Computed values

According to DFT-r2SCAN, an O atom (bonded to 4 In at 2.08 to 2.54 Å) in amorphous In-Ga oxide (In:Ga = 3:1) (defect-free, quenched sample 4) (remark: such values missed their lab check; a learned potential made the glass) has a ¹⁷O quadrupole coupling constant (C_Q) of -2.03 MHz and an electric field gradient asymmetry parameter of 0.77.

At the r2SCAN+rVV10//rev-vdW-DF2 level, C2H5(ads) on IrAl(110) with Al/Ir termination (remark: the same calculation in rev-vdW-DF2 missed its lab check) shows an E_form using CH4 gas and H2 gas as references of 1.11 eV.

At the HSE06 on r2SCAN geometries level, a Zn atom (bonded to 3 O; to 4 O without the defect; 2.45 Å from the defect) at an O vacancy (charge 0; the missing O was bonded to 1 In, 1 Ga and 1 Zn; nearest metals Ga at 1.7 Å, In at 1.8 Å, Zn at 2.5 Å, Zn at 3.3 Å and Zn at 3.5 Å) in non-crystalline In–Ga–Zn oxide with [In]:[Ga]:[Zn] = 1:3:6 (remark: such values missed their lab check; a learned potential made the glass) shows a nuclear quadrupole coupling constant C_Q of ⁶⁷Zn of 45.9 MHz.

According to ωB97X-D3(BJ), gaseous Ir(chd)⁻ (triplet, anion of: (1,3-cyclohexadiene)iridium) has an E_ZPE of 3.341 eV.